Simulation summary

| Crystal | Space group | Case | Theory | Remark | Result |
|---|---|---|---|---|---|
| tetragonal SrTiO3 | I4/mcm | Hg_Ti center, spin-polarized, total moment 1 μB at charge state -1 and 0 μB at charge state -2 | DD-r²SCAN | one charge is never the lowest (negative U); the carrier changes its orbital on the way; depends on the cell's size; may include a distortion of the host itself; such barriers missed their lab check, and real ones can be far lower | classical barrier for electron capture at charge state -1 (configuration-coordinate diagram) 0.52 eV; electron capture barrier from Marcus theory (initial charge state -1) 0.54 eV; Marcus barrier height for hole trapping at the defect with charge -2 0.01 eV |
| zinc blende InP | F-43m | Ni_In center, spin-polarized, total moment 3 μB at charge state 0 and 2 μB at charge state -1 | DFT-HSE06 | a real capture probably passes through an excited state; from an extrapolated curve; such barriers missed their lab check, and real ones can be far lower | classical barrier for electron capture at charge state 0 (configuration-coordinate diagram) 1.22 eV; classical barrier to hole trapping by the defect in charge state -1, from configuration-coordinate curves 0.00 eV |
| MgO | Fm-3m | Pt on Mg's site, net spin 2 μB at charge 0 and 1 μB at charge -1 | DFT-HSE06 | from an extrapolated curve; such barriers missed their lab check, and real ones can be far lower | classical barrier for electron capture at charge state 0 (configuration-coordinate diagram) 0.01 eV |
| monoclinic Ga2O3 | - | Na_Ga center, on Ga bonded to 6 O at 2.00 Å on average, magnetization 2 μB per cell at charge +2 and 1 μB per cell at charge +1 | DD-r²SCAN | from an extrapolated curve; such barriers missed their lab check, and real ones can be far lower | classical barrier for electron capture at charge state +2 (configuration-coordinate diagram) 1.43 eV |
| diamond (C) | - | Ir_C center, spin-polarized, total moment 1 μB at charge state 0 and 0 μB at charge state -1 | HISS | from an extrapolated curve; such barriers missed their lab check, and real ones can be far lower | classical barrier for electron capture at charge state 0 (configuration-coordinate diagram) 0.36 eV |
| InGaZnO4 | P2/m | F on O's site next to interstitial F, with its cations ordered, on the O site with 2 Ga + 2 Zn neighbours at a mean 1.99 Å, net spin 2 μB at charge +2 and 1 μB at charge +1, in a metastable form at charge +1 | HISS | from an extrapolated curve; such barriers missed their lab check, and real ones can be far lower | classical barrier for electron capture at charge state +2 (configuration-coordinate diagram) 0.77 eV; electron capture barrier from Marcus theory (initial charge state +2) 0.76 eV; Marcus barrier height for hole trapping at the defect with charge +1 0.10 eV |
| sapphire (Al2O3) | - | Pt_Al center, spin-polarized, total moment 1 μB at charge state -2 and 0 μB at charge state -3 | DFT-r2SCAN | one charge is never the lowest (negative U); such barriers missed their lab check, and real ones can be far lower | classical barrier for electron capture at charge state -2 (configuration-coordinate diagram) 0.02 eV; electron capture barrier from Marcus theory (initial charge state -2) 0.02 eV; Marcus barrier height for hole trapping at the defect with charge -3 2.17 eV |
| wurtzite AlN | - | C_Al center, spin state with total moment 0 μB for defect charge -1 and 1 μB for defect charge -2, metastable form of the defect at charge -1 | DFT-r2SCAN | it has rearranged away from the named sites; one charge is never the lowest (negative U); one vibration describes it poorly; such barriers missed their lab check, and real ones can be far lower | classical barrier for electron capture at charge state -1 (configuration-coordinate diagram) 0.57 eV |
| rutile SnO2 | P42/mnm | Ca_Sn center, spin-polarized, total moment 3 μB at charge state +1 and 2 μB at charge state 0 | DD-r²SCAN | the spin is unsure; from an extrapolated curve; such barriers missed their lab check, and real ones can be far lower | classical barrier for electron capture at charge state +1 (configuration-coordinate diagram) 0.54 eV; electron capture barrier from Marcus theory (initial charge state +1) 0.65 eV; classical barrier to hole trapping by the defect in charge state 0, from configuration-coordinate curves 0.01 eV; Marcus barrier height for hole trapping at the defect with charge 0 0.02 eV |
| wurtzite GaN | P63mc | nearest-neighbor Be_Ga–V_N pair, spin-polarized, total moment 1 μB at charge state +1 and 0 μB at charge state 0 | HISS | one charge is never the lowest (negative U); such barriers missed their lab check, and real ones can be far lower | classical barrier for electron capture at charge state +1 (configuration-coordinate diagram) 0.69 eV; electron capture barrier from Marcus theory (initial charge state +1) 0.65 eV; Marcus barrier height for hole trapping at the defect with charge 0 0.02 eV |
| m-ZrO2 | - | Mg_Zr center, spin-polarized, total moment 1 μB at charge state +1 and 0 μB at charge state 0 | DFT-r2SCAN | the same atoms are lower as another defect; the host also self-traps holes; from an extrapolated curve; such barriers missed their lab check, and real ones can be far lower | classical barrier to hole trapping by the defect in charge state 0, from configuration-coordinate curves 0.11 eV; Marcus barrier height for hole trapping at the defect with charge 0 0.14 eV |
| baddeleyite-type HfO2 | - | nearest-neighbor Ba_Hf–V_O pair, on O bonded to 3 Hf at 2.08 Å on average, magnetization 1 μB per cell at charge -1 and 0 μB per cell at charge -2 | DD-r²SCAN | such barriers missed their lab check, and real ones can be far lower | classical barrier for electron capture at charge state -1 (configuration-coordinate diagram) 0.00 eV; electron capture barrier from Marcus theory (initial charge state -1) 0.00 eV |
| HfZrO4 | Pc | Sb_Hf center, spin state with total moment 1 μB for defect charge -2 and 0 μB for defect charge -3, metastable form of the defect at charge -3 | HISS | one charge is never the lowest (negative U); the same atoms are lower as another defect; such barriers missed their lab check, and real ones can be far lower | classical barrier for electron capture at charge state -2 (configuration-coordinate diagram) 0.15 eV |
| bixbyite In2O3 | - | Ca_In center, on In bonded to 6 O at 2.18 Å on average, magnetization 2 μB per cell at charge +1 and 1 μB per cell at charge 0 | HISS | the same atoms are lower as another defect; from an extrapolated curve; such barriers missed their lab check, and real ones can be far lower | classical barrier for electron capture at charge state +1 (configuration-coordinate diagram) 0.27 eV; electron capture barrier from Marcus theory (initial charge state +1) 0.39 eV |
| 4H-SiC | P63mc | F on C's site next to a vacancy of C, on the hexagonal site of C and the quasi-cubic site of C, net spin 1 μB at charge +2 and 0 μB at charge +1, in a metastable form at charge +2 | DFT-HSE06 | it has rearranged away from the named sites; from an extrapolated curve; such barriers missed their lab check, and real ones can be far lower | classical barrier to hole trapping by the defect in charge state +1, from configuration-coordinate curves 0.00 eV |
| zinc-blende CdTe | F-43m | Mo on Cd's site, net spin 2 μB at charge +2 and 3 μB at charge +1 | DFT-r2SCAN | from an extrapolated curve; such barriers missed their lab check, and real ones can be far lower | classical barrier for electron capture at charge state +2 (configuration-coordinate diagram) 0.28 eV; classical barrier to hole trapping by the defect in charge state +1, from configuration-coordinate curves 0.00 eV |
| diamond cubic Si | Fd-3m | Ge on Si's site next to Se on Si's site, net spin 1 μB at charge +1 and 0 μB at charge 0 | DD-r²SCAN | from an extrapolated curve; such barriers missed their lab check, and real ones can be far lower | classical barrier for electron capture at charge state +1 (configuration-coordinate diagram) 1.34 eV |
| rutile GeO2 | P42/mnm | Au on Ge's site, net spin 1 μB at charge 0 and 2 μB at charge -1 | DFT-HSE06 | such barriers missed their lab check, and real ones can be far lower | classical barrier for electron capture at charge state 0 (configuration-coordinate diagram) 0.00 eV; electron capture barrier from Marcus theory (initial charge state 0) 0.00 eV; Marcus barrier height for hole trapping at the defect with charge -1 0.48 eV |
| diamond-cubic Ge | Fd-3m | nearest-neighbor Al_Ge–N_Ge pair, spin-polarized, total moment 0 μB at charge state 0 and 1 μB at charge state -1 | HISS | one charge is never the lowest (negative U); the carrier changes its orbital on the way; such barriers missed their lab check, and real ones can be far lower | classical barrier to hole trapping by the defect in charge state -1, from configuration-coordinate curves 0.01 eV |
| α-quartz SiO2 | P3221 | nearest-neighbor C_O–Cu_i pair, spin state with total moment 1 μB for defect charge -2 and 0 μB for defect charge -3, metastable form of the defect at charge -3 | HISS | one charge is never the lowest (negative U); an unsure charge correction; such barriers missed their lab check, and real ones can be far lower | classical barrier for electron capture at charge state -2 (configuration-coordinate diagram) 0.13 eV; electron capture barrier from Marcus theory (initial charge state -2) 0.10 eV |
| c-BN | - | C_B center, spin-polarized, total moment 1 μB at charge state 0 and 0 μB at charge state -1 | DD-r²SCAN | one charge is never the lowest (negative U); from an extrapolated curve; such barriers missed their lab check, and real ones can be far lower | classical barrier to hole trapping by the defect in charge state -1, from configuration-coordinate curves 1.45 eV |
| wurtzite ZnO | P63mc | nearest-neighbor V_Zn–H_i pair, spin-polarized, total moment 1 μB at charge state 0 and 0 μB at charge state -1 | DD-r²SCAN | the carrier changes its orbital on the way; from an extrapolated curve; such barriers missed their lab check, and real ones can be far lower | classical barrier to hole trapping by the defect in charge state -1, from configuration-coordinate curves 0.06 eV |
| rutile TiO2 | - | Au_Ti center, spin moment 1 μB at q = 0, 0 μB at q = -1, metastable structure at q = 0 and -1 | HISS | one charge is never the lowest (negative U); depends on the cell's size; the host also self-traps holes; a lower state was found; such barriers missed their lab check, and real ones can be far lower | classical barrier to hole trapping by the defect in charge state -1, from configuration-coordinate curves 0.33 eV; Marcus barrier height for hole trapping at the defect with charge -1 0.31 eV |
| hexagonal La2O3 | P-3m1 | C_O center, spin state with total moment 0 μB for defect charge +6 and 1 μB for defect charge +5, metastable form of the defect at charge +5 | DFT-HSE06 | it has rearranged away from the named sites; one charge is never the lowest (negative U); an unsure charge correction; one vibration describes it poorly; from an extrapolated curve; such barriers missed their lab check, and real ones can be far lower | classical barrier for electron capture at charge state +6 (configuration-coordinate diagram) 0.16 eV |